Computed values

Q: What does B1WC give for InGa3Al4Sb4As4 (P1) (remark: doubtful: it includes the strain energy of another functional's geometry)?
A: The energy of mixing from InGa3Al4As8 and InGa3Al4Sb8 in the C2 structure is 33.97 meV/atom.